DFT results

compound & symmetry & case & method & result \\
\hline
MnCr2O4 & I41md & - & DFT-PBE & maximum site-projected spin moment 3.728 μB \\
Ti2InC & P63/mmc & at 9 GPa & DFT-PBEsol & average DOS within approximately ±0.2 eV of the Fermi level 0.296 states/eV per atom \\